the Al8HgIr9(001) surface (P4/nmm) (slab: large) was studied in RPBE, where its Ead of O using RPBE equals 2.30 eV, its RPBE adsorption energy of OOH equals 4.07 eV and its DFT-RPBE adsorption energy of atomic oxygen minus that of OOH equals -1.77 eV.

Within RPBE, the Ag3LiO4(001) surface (P2/m) (slab: large) (remark: relaxed again into space group Pmmm, with a volume 11% larger than its try's) is found to have an Ead of O using RPBE of 3.11 eV, an Ead of Cl using RPBE of -0.08 eV and a RPBE adsorption energy difference E_ads(O) − E_ads(Cl) of 3.19 eV.

Within RPBE, the Co9Ge2Si(123) surface (Immm) (slab: large) is found to have an Ead of O using RPBE of 0.07 eV.

Within RPBE, the Nb2TiScC3N(001) surface (P4/nmm) (slab: large) is found to have an Ead of O using RPBE of 1.36 eV.

Within RPBE, the Ni2Co(10-11) surface (R-3m) (slab: large) is found to have an Ead of O using RPBE of 0.11 eV.

the AlPt4Ge3(210) surface (Pmn21) (slab: large) was studied in RPBE, where its Ead of O using RPBE equals 0.22 eV, its RPBE adsorption energy of CO equals -0.53 eV and its DFT-RPBE adsorption energy of atomic oxygen minus that of CO equals 0.75 eV.

The (010) surface of Co3NiPd2 (Pm) (slab: large) was studied in RPBE, where its Ead of O using RPBE equals 0.33 eV.

Within RPBE, the Rh2NbHf2B3(010) surface (Cmcm) is found to have an Ead of O using RPBE of -0.68 eV, a RPBE adsorption energy of CO of -1.42 eV and a DFT-RPBE adsorption energy of atomic oxygen minus that of CO of 0.74 eV.

Within RPBE, TaZr5C6 (C2/m) (slab: large) is found to have an Ead of O using RPBE of 0.03 eV, a RPBE adsorption energy of OH of -0.08 eV and a DFT-RPBE adsorption energy of atomic oxygen minus that of OH of 0.11 eV.

Within RPBE, the Ni2Co2Fe(115) surface (P4/mmm) is found to have an Ead of O using RPBE of -0.14 eV.

the Ni25Pr4(0001) surface (P63/mmc) was studied in RPBE, where its Ead of O using RPBE equals 0.25 eV, its Ead of C using RPBE equals 2.00 eV and its RPBE adsorption energy difference E_ads(C) − E_ads(O) equals 1.75 eV.

Within RPBE, the In3Ni8MgN2(001) surface (P2/m) (remark: relaxed again to a volume 8% larger than its try's) is found to have an Ead of O using RPBE of 0.20 eV, a RPBE adsorption energy of CO of -1.43 eV and a DFT-RPBE adsorption energy of atomic oxygen minus that of CO of 1.64 eV.

Within RPBE, the Pd3HoS4(211) surface (Pm-3n) is found to have an Ead of O using RPBE of 0.76 eV, a RPBE adsorption energy of CO of -0.86 eV and a DFT-RPBE adsorption energy of atomic oxygen minus that of CO of 1.63 eV.

Within RPBE, the InAu3Pt4(112) surface (P4/mmm) is found to have an Ead of O using RPBE of 1.46 eV, a RPBE adsorption energy of OH of 0.83 eV and a DFT-RPBE adsorption energy of atomic oxygen minus that of OH of 0.63 eV.

Within RPBE, the Au3AgPt4Ni2(001) surface (C2/m) (slab: large) is found to have an Ead of O using RPBE of 2.72 eV, a RPBE adsorption energy of OOH of 4.36 eV and a DFT-RPBE adsorption energy of atomic oxygen minus that of OOH of -1.64 eV.

Within RPBE, the Pt2CrMg(111) surface (P4/mmm) is found to have an Ead of O using RPBE of -0.39 eV, a RPBE adsorption energy of CO of -0.96 eV and a DFT-RPBE adsorption energy of atomic oxygen minus that of CO of 0.57 eV.